- HfZrS2Se2 (Pm), Sb substituting for Se (next to 2 Hf and 1 Zr), 1 in 8: DFT-LDA (remark: doubtful: it includes the strain energy of another functional's geometry) substitution energy 2.44 eV
- LiPF₆ (#148), As at the P position, at a (0001) biaxial strain of +3% (ordered structure's axes), site fraction 1/4: GGA-PBE (remark: doubtful) substitution energy 2.84 eV
- MgLaGa (#157), Li at the Mg position, 1 out of 9: r²SCAN+rVV10 (remark: doubtful: it includes the strain energy of another functional's geometry) substitution energy 0.19 eV
- C (#69), substitutional N, 1 out of 64: r²SCAN (remark: doubtful: it includes the strain energy of another functional's geometry) substitution energy 0.79 eV
- GeSi₇ (#156), Bi at the Ge position, 1 out of 4: r²SCAN substitution energy 1.87 eV
- trigonal Te (P3121), I substituting for Te, 1 in 27: GGA-PBEsol (remark: doubtful) substitution energy 0.01 eV
- ZrTi3Si8 (Amm2), Sb substituting for Si (next to 4 Si and 4 Ti), 1 in 24: r²SCAN+SOC (remark: doubtful: it includes the strain energy of another functional's geometry) substitution energy 1.37 eV
- In₂GaAlO₆ (#187), Si at the In position, 1 out of 6: MACE-MPA-0 (machine-learned potential) substitution energy -1.55 eV
- Mg₂ScGa₃O₈ (#8), Pb at the Ga position (site 3 of 3), 1 out of 6: GGA-PBE substitution energy 4.38 eV
- La₃Sn₄ (#11), Ga at the Sn position (next to 7 La and 2 Sn), 1 out of 16: DFT-LDA (remark: doubtful: it includes the strain energy of another functional's geometry) substitution energy 0.53 eV
- TiSe₂O₆ (#14), Ta at the Ti position, 1 out of 4: r²SCAN (remark: doubtful: it includes the strain energy of another functional's geometry) substitution energy 1.02 eV
- WTiSi₂ (#187), Hf at the W position, 1 out of 9: PET-OMat-S (machine-learned potential) substitution energy -0.61 eV